Simulation summary

| crystal | symmetry | system | method | near-Fermi-level density of states (DOS, window half-width ≈ 0.2 eV) [states/eV per atom] |
|---|---|---|---|---|
| CaLaPdZn2 | Imm2 | +1.2% biaxial strain in the (100) plane | AM05 | 0.707 |